MgIr2O4 (space group Fd-3m), (331) surface
functional: r2SCAN
WF: 4.67 eV

monoclinic V₄NiB₄ (space group C2/m, No. 12), (112) slab, without spin polarization
functional: r2SCAN
WF: 4.76 eV